{"formula": "Zr3Rh2CuAl3", "sg": "P-62m, No. 189", "xc": "r2SCAN", "n(Al 3p) per atom summed over filled states": 2.4, "occupied Al 3p band center relative to the Fermi level [eV]": -2.97}
{"formula": "PdAuGa2", "sg": "C2/m, No. 12", "xc": "r2SCAN", "n(Pd 4d) per atom summed over filled states": 9.3, "occupied Pd 4d band center relative to the Fermi level [eV]": -3.70, "n(Au 5d) per atom summed over filled states": 9.5, "occupied Au 5d band center relative to the Fermi level [eV]": -5.34, "n(Ga 4s) per atom summed over filled states": 1.3, "occupied Ga 4s band center relative to the Fermi level [eV]": -6.40}
{"formula": "C4H6N2O3", "sg": "P212121", "xc": "r2SCAN+rVV10", "n(N 2p) per atom summed over filled states": 2.7, "centroid of the occupied N 2p PDOS (E_VBM = 0) [eV]": -5.08}
{"formula": "VFePt2", "sg": "P4/mmm, No. 123", "xc": "r2SCAN", "n(V 3d) per atom summed over filled states": 3.9, "occupied V 3d band center relative to the Fermi level [eV]": -2.01, "n(Fe 3d) per atom summed over filled states": 6.5, "occupied Fe 3d band center relative to the Fermi level [eV]": -3.23, "n(Pt 5d) per atom summed over filled states": 8.9, "occupied Pt 5d band center relative to the Fermi level [eV]": -4.20}
{"formula": "HfVFe", "sg": "Imma, No. 74", "xc": "r2SCAN", "n(Hf 5d) per atom summed over filled states": 3.2, "occupied Hf 5d band center relative to the Fermi level [eV]": -1.98, "n(V 3d) per atom summed over filled states": 3.9, "occupied V 3d band center relative to the Fermi level [eV]": -1.81, "n(Fe 3d) per atom summed over filled states": 6.7, "occupied Fe 3d band center relative to the Fermi level [eV]": -2.53}
{"formula": "Rb3EuSi2O7", "sg": "P63/mmc, No. 194", "xc": "r2SCAN", "n(Si 3p) per atom summed over filled states": 0.9, "centroid of the occupied Si 3p PDOS (E_VBM = 0) [eV]": -3.90, "n(O 2p) per atom summed over filled states": 5.1, "centroid of the occupied O 2p PDOS (E_VBM = 0) [eV]": -2.19}
{"formula": "ZrTiNi2Sn2", "sg": "Pm, No. 6", "xc": "r2SCAN", "n(Zr 4d) per atom summed over filled states": 3.1, "centroid of the occupied Zr 4d PDOS (E_VBM = 0) [eV]": -2.00, "n(Ti 3d) per atom summed over filled states": 2.9, "centroid of the occupied Ti 3d PDOS (E_VBM = 0) [eV]": -1.46, "n(Ni 3d) per atom summed over filled states": 8.8, "centroid of the occupied Ni 3d PDOS (E_VBM = 0) [eV]": -2.07}
{"formula": "NaRuCl6", "sg": "R-3m, No. 166", "xc": "r2SCAN+rVV10", "n(Ru 4d) per atom summed over filled states": 6.0, "centroid of the occupied Ru 4d PDOS (E_VBM = 0) [eV]": -3.78, "n(Cl 3p) per atom summed over filled states": 5.3, "centroid of the occupied Cl 3p PDOS (E_VBM = 0) [eV]": -1.68}
{"formula": "Cs2PbGeBr6", "sg": "Fm-3m, No. 225", "xc": "r2SCAN+rVV10", "n(Cs 5p) per atom summed over filled states": 6.0, "centroid of the occupied Cs 5p PDOS (E_VBM = 0) [eV]": -8.70, "n(Pb 6s) per atom summed over filled states": 1.9, "centroid of the occupied Pb 6s PDOS (E_VBM = 0) [eV]": -7.83, "n(Pb 6p) per atom summed over filled states": 1.5, "n(Ge 4s) per atom summed over filled states": 1.9}
{"formula": "Pa2O3Br4", "sg": "C2/m, No. 12", "xc": "r2SCAN+rVV10", "n(Pa 6d) per atom summed over filled states": 1.7, "centroid of the occupied Pa 6d PDOS (E_VBM = 0) [eV]": -3.56, "n(Pa 5f) per atom summed over filled states": 1.5, "centroid of the occupied Pa 5f PDOS (E_VBM = 0) [eV]": -2.46, "n(O 2p) per atom summed over filled states": 4.4, "centroid of the occupied O 2p PDOS (E_VBM = 0) [eV]": -3.32}
{"formula": "Y2PtSn2", "sg": "C2/m, No. 12", "xc": "r2SCAN", "n(Sn 5p) per atom summed over filled states": 3.0, "occupied Sn 5p band center relative to the Fermi level [eV]": -2.97}
{"formula": "K2Tl2Te2S", "sg": "C2/m, No. 12", "xc": "r2SCAN+rVV10", "n(K 3p) per atom summed over filled states": 6.0, "occupied K 3p band center relative to the Fermi level [eV]": -14.39, "n(Tl 6s) per atom summed over filled states": 1.6, "occupied Tl 6s band center relative to the Fermi level [eV]": -5.65, "n(Tl 6p) per atom summed over filled states": 1.4, "n(Te 5s) per atom summed over filled states": 1.8}
{"formula": "CeTeO5", "sg": "C2/c, No. 15", "xc": "r2SCAN", "n(Ce 5d) per atom summed over filled states": 1.4, "centroid of the occupied Ce 5d PDOS (E_VBM = 0) [eV]": -3.08, "n(Ce 4f) per atom summed over filled states": 0.9, "centroid of the occupied Ce 4f PDOS (E_VBM = 0) [eV]": -1.68, "n(Te 5s) per atom summed over filled states": 0.7, "centroid of the occupied Te 5s PDOS (E_VBM = 0) [eV]": -9.63}
{"formula": "Sc3HfRu4", "sg": "R-3m, No. 166", "xc": "r2SCAN", "n(Sc 3d) per atom summed over filled states": 1.8, "occupied Sc 3d band center relative to the Fermi level [eV]": -1.83, "n(Hf 5d) per atom summed over filled states": 2.9, "occupied Hf 5d band center relative to the Fermi level [eV]": -2.31, "n(Ru 4d) per atom summed over filled states": 7.5, "occupied Ru 4d band center relative to the Fermi level [eV]": -1.79}
{"formula": "HfAu4Ga", "sg": "Cmmm", "xc": "r2SCAN", "n(Hf 5d) per atom summed over filled states": 3.1, "occupied Hf 5d band center relative to the Fermi level [eV]": -3.61, "n(Au 5d) per atom summed over filled states": 9.6, "occupied Au 5d band center relative to the Fermi level [eV]": -5.43, "n(Ga 4s) per atom summed over filled states": 1.4, "occupied Ga 4s band center relative to the Fermi level [eV]": -7.11}
{"formula": "Sc13Hf3", "sg": "Amm2, No. 38", "xc": "r2SCAN", "n(Sc 3d) per atom summed over filled states": 1.8, "occupied Sc 3d band center relative to the Fermi level [eV]": -0.95, "n(Hf 5d) per atom summed over filled states": 3.2, "occupied Hf 5d band center relative to the Fermi level [eV]": -1.09}